With r²SCAN+rVV10 shifted to the HSE06 gap, we obtain for GaTaBr6 in C2/m, no. 12 an α_dir(589 nm) of 18 per μm. With r²SCAN+rVV10 shifted to the HSE06 gap, we obtain for Rb2MgPu2S6 in C2/m an α_dir(589 nm) of 13 per μm. Calculations on K4AgBr6 in P4/mnc, no. 128 with r²SCAN+rVV10 shifted to the HSE06 gap yield an α_dir(589 nm) of 19 per μm. With r²SCAN+rVV10 shifted to the HSE06 gap, we obtain for BaB2Te2S6 in P-1 an α_dir(589 nm) of 12 per μm. With r²SCAN+rVV10 shifted to the HSE06 gap, we obtain for V4S9Br4 in P4/nmm, no. 129 an α_dir(589 nm) of 23 per μm. With r²SCAN shifted to the HSE06 gap + SOC, we obtain for Ba2Bi2O2Se3 in C2/m an α_dir(589 nm) of 12 per μm and an ideal PCE at 0.5 μm absorber thickness (direct transitions only) of 31.1 %. With r²SCAN+U shifted to the HSE06 gap, we obtain for V3P6O20 in C2221, no. 20 an α_dir(589 nm) of 7.5 per μm. With r²SCAN+U shifted to the HSE06 gap, we obtain for AgMnHF6 in P1, no. 1 an α_dir(589 nm) of 26 per μm. Calculations on MoO(SO4) in P-1, no. 2 with r²SCAN+U shifted to the HSE06 gap yield an α_dir(589 nm) of 29 per μm. With r²SCAN+rVV10 shifted to the HSE06 gap, we obtain for KNaPdTe2 in Cmc21 an α_dir(589 nm) of 20 per μm. With r²SCAN+U shifted to the HSE06 gap, we obtain for La3MoO7 in Pmn21 an α_dir(589 nm) of 4.3 per μm. With r²SCAN shifted to the HSE06 gap, we obtain for AgHf(BO3)2 in C2/c, no. 15 an α_dir(589 nm) of 16 per μm.